Q: What does r²SCAN+rVV10 give for an adsorbed tin cluster of 6 atoms on clean ZrN(100) (energetically best arrangement flat on the substrate) (remark: the flat form isn't level)?
A: The d$_{min}$(Sn-Sn) in the cluster is 2.86 angstrom, the shortest interatomic distance to N in the surface is 2.33 angstrom, the cluster charge by Bader (QTAIM) partitioning is -1.63 e, the cluster net spin magnetic moment from Hirshfeld analysis is 0.0 Bohr magnetons and the cluster–substrate binding energy excluding the relaxation of the detached cluster (positive = bound) is 11.33 eV.

Q: What does r²SCAN+rVV10 give for a cluster of 5 Sn atoms on a single layer of 1T-HfS$_{2}$ (energetically best arrangement flat on the substrate)?
A: The d$_{min}$(Sn-Sn) in the cluster is 2.98 angstrom, the shortest interatomic distance to S in the surface is 2.52 angstrom, the cluster charge by Bader (QTAIM) partitioning is 1.56 e, the cluster net spin magnetic moment from Hirshfeld analysis is 0.6 Bohr magnetons and the cluster–substrate binding energy excluding the relaxation of the detached cluster (positive = bound) is 2.19 eV.